[PET-OMat-S+D3(BJ) (machine-learned potential)] C2GeN8SiSn2 (space group No. 6): formation energy from the elements = 0.23 eV atom⁻¹